First-principles data

Formula; Space group; Theory; Result
Na3LaY2Se6; C2/m; r2SCAN+rVV10; "dNN(Y–Se) 2.88 Å; dNN(Na–Se) 2.95 Å; dNN(La–Se) 2.98 Å"
Ca6AuSb2; No. 189; r2SCAN+rVV10; "dNN(Ca–Au) 3.06 Å; dNN(Ca–Sb) 3.17 Å"
MnVO4; Pc; r2SCAN+U; "dNN(V–O) 1.72 Å; dNN(Mn–O) 1.89 Å"
C9H10ClN3O5Ru; No. 2; r2SCAN+rVV10; "dNN(N–H) 1.02 Å; dNN(O–H) 1.03 Å; dNN(C–H) 1.08 Å; dNN(C–O) 1.15 Å; dNN(C–N) 1.29 Å; dNN(Ru–C) 1.85 Å"
Mg5Ag4Al; No. 123; r²SCAN; "dNN(Mg–Ag) 2.83 Å; dNN(Mg–Al) 2.93 Å"
LiHg2I; No. 63; r2SCAN+rVV10; "dNN(Li–I) 2.85 Å; minimum Hg–Hg interatomic distance 2.97 Å"
Ti2Ta3Nb2; No. 12; r²SCAN; "dNN(Ta–Nb) 2.81 Å; dNN(Ti–Nb) 2.83 Å"
Sr6Pd2In; Immm; r²SCAN; "minimum Pd–Pd interatomic distance 2.86 Å; dNN(Sr–Pd) 3.09 Å; dNN(Pd–In) 3.32 Å; dNN(Sr–In) 3.47 Å"
FrLiAm2O4; No. 63; r²SCAN; "dNN(Li–O) 1.98 Å; dNN(Am–O) 2.30 Å; dNN(Fr–O) 3.21 Å"
KPbHgCl5; C2/c; r2SCAN+rVV10; "dNN(Hg–Cl) 2.49 Å; dNN(Pb–Cl) 2.79 Å; dNN(K–Cl) 3.06 Å"
ordered ScPdGa0.5Al1.5; No. 8; r²SCAN; "dNN(Pd–Al) 2.50 Å; dNN(Pd–Ga) 2.56 Å; dNN(Sc–Pd) 2.74 Å"
Sc2CuSi; No. 38; r²SCAN; "dNN(Cu–Si) 2.42 Å; dNN(Sc–Cu) 2.79 Å; dNN(Sc–Si) 2.79 Å"
Pd2SnGe; P21/m; r²SCAN; "dNN(Pd–Ge) 2.51 Å; dNN(Pd–Sn) 2.66 Å"
alpha-hexaboron monoxide; -; r²SCAN; "dNN(B–O) 1.49 Å; minimum B–B interatomic distance 1.69 Å"
Sr2AgHg; No. 38; r²SCAN; "dNN(Ag–Hg) 2.99 Å; dNN(Sr–Ag) 3.39 Å; dNN(Sr–Hg) 3.39 Å"
Mg2Au3Ga2; No. 12; r²SCAN; "dNN(Au–Ga) 2.62 Å; dNN(Mg–Au) 2.72 Å"
LaVN2; No. 5; r²SCAN; "dNN(V–N) 1.81 Å; dNN(La–N) 2.49 Å"
IrPd2Sn4; No. 166; r²SCAN; "dNN(Pd–Sn) 2.67 Å; dNN(Ir–Sn) 2.72 Å"
La(SeO3)Cl; Pnma; r²SCAN; "dNN(Se–O) 1.68 Å; dNN(La–O) 2.35 Å; dNN(La–Cl) 2.88 Å"
Ba2GaTeSe5; Cmc21; r2SCAN+rVV10; "dNN(Ga–Se) 2.38 Å; dNN(Te–Se) 2.61 Å; dNN(Ba–Se) 3.22 Å"
C14H14N2O3; No. 2; r2SCAN+rVV10; "dNN(H–N) 1.01 Å; dNN(C–H) 1.08 Å; dNN(C–O) 1.22 Å; minimum C–C interatomic distance 1.35 Å; dNN(C–N) 1.37 Å"
NaAg2AsO4; I-42m; r²SCAN; "dNN(As–O) 1.70 Å; dNN(Na–O) 2.28 Å; dNN(Ag–O) 2.34 Å"
Sr6RhCu; No. 163; r²SCAN; "dNN(Sr–Rh) 2.95 Å; dNN(Sr–Cu) 3.11 Å"
BaNdCo2O5; No. 123; r2SCAN+U; "dNN(Co–O) 1.96 Å; dNN(Nd–O) 2.47 Å; dNN(Ba–O) 2.78 Å"
BaNi2Si2; No. 139; r²SCAN; "dNN(Ni–Si) 2.26 Å; dNN(Ba–Si) 3.48 Å"
ordered GeI1.5Br0.5; No. 12; r2SCAN+rVV10; "dNN(Ge–Br) 2.78 Å; dNN(Ge–I) 2.93 Å"
K3NpPu2O9; No. 164; r²SCAN; "dNN(Np–O) 2.07 Å; dNN(Pu–O) 2.14 Å; dNN(K–O) 3.02 Å"
Cs2GeO3; P21/c; r²SCAN; "dNN(Ge–O) 1.73 Å; dNN(Cs–O) 2.90 Å"
Mg3Ru2Ga3; No. 189; r²SCAN; "dNN(Ru–Ga) 2.61 Å; dNN(Mg–Ru) 2.73 Å"
monoclinic lanthanum orthophosphate; -; r²SCAN; "dNN(P–O) 1.53 Å; dNN(La–O) 2.48 Å"
K2Sn5Cl12; No. 12; r2SCAN+rVV10; "dNN(Sn–Cl) 2.55 Å; dNN(K–Cl) 3.04 Å"
Sr2MgCuZn2; Ibam; r²SCAN; "dNN(Cu–Zn) 2.52 Å; dNN(Mg–Zn) 2.78 Å; dNN(Sr–Cu) 3.19 Å"